First-principles data

Q: What does ωB97X-D3(BJ) give for gaseous TiF3(OH)⁻ (doublet, anion of: trifluoro(hydroxo)titanium)?
A: The distance from central Ti to ligand F is 1.877 Å, the distance between Ti and O is 1.910 Å, the smallest angle between two Ti–F bonds at the same Ti atom is 106 °, the widest F–Ti–F angle is 119 °, the smallest F–Ti–O valence angle is 104 ° and the maximum F-Ti-O angle is 119 °.